First-principles data

r2SCAN+D3(BJ) gives antifluorite dilithium telluride (space group Fm-3m, No. 225) a mh* (harmonic average over directions) of 0.488 m0, a Voigt–Reuss–Hill shear modulus of 20.46 GPa, an E_VRH of 49.49 GPa, a second-order elastic constant C11 of 50.62 GPa and a second-order elastic constant C12 of 17.30 GPa.